{"formula": "ordered InTe0.5Se0.5", "sg": "R3m, No. 160", "xc": "PET-OMat-S+D3(BJ) (machine-learned potential)", "shear modulus (Hill average) [GPa]": 14.16, "Young's modulus (Hill average) [GPa]": 35.70, "elastic constant C11 [GPa]": 55.65, "elastic constant C12 [GPa]": 19.95, "elastic constant C13 [GPa]": 11.50, "elastic constant C33 [GPa]": 35.13}
{"formula": "Cs2Co4Zn2O7", "sg": "P42/mnm, No. 136", "xc": "PBE+U", "net moment [μB/atom]": 0.00}
{"formula": "RbFe2S3", "sg": "Cmcm, No. 63", "case": "uniaxial [100] strain of +0.8%", "xc": "r2SCAN meta-GGA", "calculated band gap [eV]": 0.00}
{"formula": "RhSi", "sg": "P21/c, No. 14", "case": "(001) in-plane biaxial strain of -1.5%", "xc": "DFT (PBE)", "longest distance from Rh to its first shell of neighbours [Å]": 3.096, "strain normal to the (001) plane [%]": 2.056}
{"formula": "ScNbSi4", "sg": "F222", "xc": "DFT (PBEsol)", "energy of formation [eV/atom]": -0.57}
{"formula": "VSnSe4", "case": "nanosheet", "xc": "HSE06 hybrid DFT", "remark": "doubtful", "largest spin moment on one atom [μB]": 1.380}
{"formula": "CdZnAl4O8", "sg": "F-43m, No. 216", "case": "under uniaxial strain of +4.5% in the [110] direction, other dimensions fixed", "xc": "DFT-LDA", "calculated smallest direct gap [eV]": 2.653}
{"formula": "ZrAg5", "sg": "F-43m, No. 216", "xc": "EAM (force field)", "remark": "without LO-TO splitting", "top optical phonon [cm-1]": 279}